DFT results

## FeB-type EuCu
r²SCAN results
E_form: -0.12 eV per atom

## Ni1.5Co1.5V2O8 in Cmce, randomly mixed alloy
r2SCAN+U results
E_form: -1.91 eV per atom

## (AlxCo1−x)2O3 (x = 0.875) in R-3c, randomly mixed alloy
r²SCAN results
E_form: -3.05 eV per atom

## LaFe in R-3m
r2SCAN+rVV10 results
E_form: 0.22 eV per atom